Computed values

[MACE-MPA-0 (machine-learned potential)] ordered NbAs0.5P0.5 in Imm2, +1% uniaxial strain along [100] (remark: without LO-TO splitting): highest optical phonon frequency at Γ = 285 1/cm